hybrid DFT (HSE06) run on GaAlB3N5 (R3m), 20 GPa finished: cell parameter a = 2.732 Å, lattice parameter c = 33.91 Å, volumetric mass density = 4.527 g/cm³, mean NN distance = 1.593 Å, d_min(B–first shell) = 1.480 Å, longest center-to-vertex distance in the B coordination polyhedron = 1.656 Å
DFT (LDA) run on B1 BeTe finished: atomic volume = 18.3 Å³/atom
rVV10 run on Pb3CdSSe3 (Imm2), (001) biaxial strain, ε = -0.5% finished: theoretical bandgap energy = 0.75 eV
DFT-PBEsol run on Y3ScAg4 (Im-3m) finished: bulk modulus B0 = 79 GPa
DFT (r2SCAN) run on LiCa4B3N6 (Im-3m) finished: volumetric mass density = 2.649 g/cm³, mean NN distance = 1.741 Å, cell parameter a = 7.085 Å, Ca-site bond length averaged over the 6 nearest neighbours = 2.543 Å [experiment: density 2.615 g/cm³ (cubic, X-ray density), a = 7.115 Å (cubic)]
HISS run on Ru2CuAl (P4mm) finished: DOS near EF (about ±0.2 eV) = 0.258 states/eV per atom, mean carrier speed at the Fermi energy = 3.286 10⁵ m/s
PET-OMat-S (machine-learned potential) run on CoRh7 (Fm-3m) (remark: not the ground state; without LO-TO splitting) finished: maximum zone-center phonon frequency (no LO-TO splitting) = 247 cm-1
HSE12s run on Rh2PdZn3 (P4/mmm) finished: atomic volume = 13.6 Å³/atom
OFR2 run on CsK2TlCl4 (P2/m) finished: reciprocal of the direction-averaged inverse hole effective mass = 1.725 mₑ
hybrid DFT (HSE06) run on CdZn3Se4 (R3m), (11-20) biaxial strain, ε = +1.2% finished: atomic volume = 24.9 Å³/atom
SG4 run on LaSn (Cmcm) finished: atomic volume = 30.9 Å³/atom
DFT-PBEsol run on NiZnAs (F-43m) finished: DOS near EF (about ±0.4 eV) = 0.400 states/eV per atom